Calculated properties

crystal & system & method & remark & E_f + E_m (lowest formation energy, long-range migration barrier), q = +1 [eV] \\
\hline
interstitial H atom in amorphous InGaSnZnO of composition In:Ga:Sn:Zn = 2:1:1:2 & 145-atom supercell, sample 1, E_F at the CBM, referenced to ½H2 & DFT-r2SCAN & a learned potential made the glass; the activation energy is too high, to judge by measurements on In-Ga-Zn oxides & 0.17 \\